DFT results

B3PW91 gives CuZn2AlS4 (I-4, #82) a computed smallest direct gap of 3.252 eV. r2SCAN gives MnCo2Sn3 (Cmmm, #65) (ε_biax = +1% in the (100) plane) (remark: doubtful: the cells may be in different spin or electronic states, so their differences needn't come from the stated change; without LO-TO splitting) a highest phonon wavenumber at q = 0 (without LO–TO splitting) of 247 1/cm.